Calculated properties

compound, space group, case, theory, remark, result
Au, Fm-3m, "in shear on (111) along [11-2], other stresses relaxed", r2SCAN meta-GGA, -, "min. phonon freq. (7% shear strain, small-supercell q-points, excl. Γ acoustic modes, imaginary if < 0) 1.08 THz"
a-HfO₂ slab with 6.7 surface OH per nm², -, "reaction [C2F3O2]* + HfCp(NMe2)3 → NMe2* + [C2F3O2]Hf(C5H5)(NMe2)2* (HfCp(NMe2)3 = (cyclopentadienyl)tris(dimethylamido)hafnium) at a full inhibitor layer of CF3COOH (bound by CF3COOH + OH* → C2O2F3* + H2O; 4.2 per nm²), A = 1.19 nm² per cell", HSE06-D3(BJ)//r²SCAN+rVV10, not checked against measurements; one patch of a glass that a learned potential made, ΔE_rxn (separated reactants → adsorbed products) -0.06 eV